Calculated properties

Q: What does HSE06 give for SnCu in P6/mmm?
A: The calculated band gap is 0.00 eV.

Task: estimate the HSE06 result for tetragonal zircon BiVO$_4$ (+0.8% [100] uniaxial strain).
Answer: calculated band gap 3.91 eV

Q: What does HSE06 give for WZrS$_2$Se$_2$ in P3m1, #156 (ε$_{biax}$ = +1.6% in the (0001) plane, all other strains zero)?
A: The calculated band gap is 0.00 eV.

Task: estimate the MS-B86bl result for Y$_2$Co$_3$Al in R-3m, #166.
Answer: calculated band gap 0.00 eV